compound; case; functional; remark; result
(CH3)3CNH2(ads) → CH3C(CH2)(CH3)NH2(ads) + H(ads) on Ir(111) at a NH precoverage of 7.8 nm⁻²; 1.03 nm² cell; harmonic transition-state theory on r2SCAN+rVV10//rev-vdW-DF2; "the same calculation in rev-vdW-DF2 missed its lab check on clean surfaces' barriers; the layer has a lower arrangement that the search missed; the barrier may be too high, as the path starts above the reactants' lowest state; the layer rearranges into a higher form than its reference, and a lower one may exist; may be too fast, as any rise to the separated fragments isn't counted"; "log10 of the forward rate constant in s⁻¹ at 200 °C -2.1; log10 of the forward rate constant in s⁻¹ at 300 °C 0.4; log10 of the forward rate constant in s⁻¹ at 400 °C 2.1; common logarithm of the reaction probability per surface collision from the gas phase at 300 °C, layer blocking not included -10.4"
elementary step Ru(cymene)(chd)(ads) → Ru(cyclo[C(C(CH3)2)CHCHC(CH3)CHCH])(chd)(ads) + H(ads) on Ru(0001) at a CO precoverage of 5.7 nm⁻²; 1.59 nm² cell, chd: 1,3-cyclohexadiene, cymene: p-cymene; harmonic transition-state theory on RPBE//rev-vdW-DF2; "may be too fast, as any rise to the separated fragments isn't counted; the reactant is unbound in this method, so this means little"; "log10 of the forward rate constant in s⁻¹ at 200 °C 3.9; log10 of the forward rate constant in s⁻¹ at 300 °C 5.5; log10 of the forward rate constant in s⁻¹ at 400 °C 6.7"